Compound, Symmetry, System, Functional, Result
K2Na2OSe, P4mm, -1.6% isotropic strain within the (100) plane, vdW-DF-cx, strain energy per atom 2.441 meV per atom; mean in-plane stress (negative in compression) -1.048 GPa
AlIn3P3Sb, Pm, "+2.4% uniaxial strain along [100], other dimensions held", DFT-r2SCAN, strain energy per atom 4.398 meV per atom; σ_uniaxial (tensile > 0) 2.204 GPa
ZnGaAlS2O2, C2, +2% biaxial strain in the (001) plane, MACE-MPA-0 (machine-learned potential), strain energy per atom 5.856 meV per atom; mean in-plane stress (negative in compression) 2.642 GPa
K2BaSnI6, R3, uniaxial strain ∥ [11-20]: -0.8%, DFT-PBEsol, strain energy per atom 0.081 meV per atom; σ_uniaxial (tensile > 0) -0.068 GPa
Al4P2AsSb, R3m, +3% biaxial strain in the (0001) plane, GFN1-xTB (tight binding), strain energy per atom 15.99 meV per atom; mean in-plane stress (negative in compression) 3.647 GPa
TiRuAl2, F-43m, -1.2% isotropic strain within the (001) plane, DFT-r2SCAN, strain energy per atom 1.456 meV per atom; mean in-plane stress (negative in compression) -1.282 GPa
AlB4N5, I-4, +3% biaxial strain in the (001) plane, DFT-r2SCAN, strain energy per atom 23.80 meV per atom; mean in-plane stress (negative in compression) 18.65 GPa
ordered AgTe0.25S1.75, P1, +3.6% isotropic strain within the (001) plane, DFT-PBEsol, strain energy per atom 10.80 meV per atom; mean in-plane stress (negative in compression) 1.726 GPa
NiSnO3, R-3, "-2.25% uniaxial strain along [11-20], other dimensions held", PET-OMat-S (machine-learned potential), strain energy per atom 5.351 meV per atom; σ_uniaxial (tensile > 0) -6.673 GPa
ordered Mg0.5Zn0.5O, Cmmm, +1.5% isotropic strain within the (001) plane, PET-OMAD-S (machine-learned potential), strain energy per atom 2.213 meV per atom; mean in-plane stress (negative in compression) 1.964 GPa
CdCN2, R-3m, "(11-20) in-plane biaxial strain of +3%, no out-of-plane cell relaxation", DFT-r2SCAN, strain energy per atom 18.30 meV per atom; mean in-plane stress (negative in compression) 7.137 GPa
BeHg2Zn2Se5, I-4m2, "+2.4% [100] uniaxial strain, lateral dimensions fixed", DFT-PBEsol, strain energy per atom 3.944 meV per atom; σ_uniaxial (tensile > 0) 2.206 GPa
Fe3Ge, Fm-3m, -1.2% uniaxial strain along [111], MACE-MPA-0 (machine-learned potential), strain energy per atom 1.632 meV per atom; σ_uniaxial (tensile > 0) -3.691 GPa
LiGaSeS, I212121, "(001) in-plane biaxial strain of +1.5%, no out-of-plane cell relaxation", CHGNet 0.3.0 (machine-learned potential), strain energy per atom 1.960 meV per atom; mean in-plane stress (negative in compression) 0.934 GPa
α-GeTe, R3m, uniaxial strain ∥ [1-100]: -1%, WC, strain energy per atom 0.647 meV per atom; σ_uniaxial (tensile > 0) -0.785 GPa
double perovskite Ca3WO6, -, "(100) in-plane biaxial strain of +2.4%, no out-of-plane cell relaxation", r2SCAN+D3(BJ)-ATM, strain energy per atom 13.84 meV per atom; mean in-plane stress (negative in compression) 6.852 GPa
MoTe2, P-6m2, +2% isotropic strain within the (0001) plane, r2SCAN+rVV10, strain energy per atom 9.247 meV per atom; mean in-plane stress (negative in compression) 2.640 GPa
Sb2Se2Te, R-3m, "-3% [0001] uniaxial strain, lateral dimensions fixed", PET-OMat-S+D3(BJ) (machine-learned potential), strain energy per atom 3.134 meV per atom; σ_uniaxial (tensile > 0) -1.299 GPa
Sc2InAl2N5, C2/m, +2% isotropic strain within the (001) plane, PET-OMat-S (machine-learned potential), strain energy per atom 9.553 meV per atom; mean in-plane stress (negative in compression) 6.875 GPa
tetragonal SrTiO3, I4/mcm, -1% uniaxial strain along [100], DFT-r2SCAN, strain energy per atom 1.071 meV per atom; σ_uniaxial (tensile > 0) -2.876 GPa
zinc-blende ZnSe, -, uniaxial strain ∥ [111]: -3%, GAM, strain energy per atom 6.265 meV per atom; σ_uniaxial (tensile > 0) -2.585 GPa
BeHg3S2Se2, Fmm2, +1% isotropic strain within the (001) plane, vdW-DF-cx, strain energy per atom 0.748 meV per atom; mean in-plane stress (negative in compression) 0.523 GPa
ordered Sn0.5Si0.5O2, Cmmm, "+2% [001] uniaxial strain, lateral dimensions fixed", DFT-PBEsol, strain energy per atom 5.539 meV per atom; σ_uniaxial (tensile > 0) 9.140 GPa
1T-PtS2, -, shear strain of +1.12% between the [1-100] and [0001] directions, MACE-MPA-0+D3(BJ) (machine-learned potential), strain energy per atom 0.104 meV per atom; shear stress 0.163 GPa